At the LDA level, InGa2AlSb4 [Ima2] shows an energy relative to the composition-weighted average of Ga3AlSb4 and In3AlSb4 in their Amm2 forms of 7.845 meV/atom.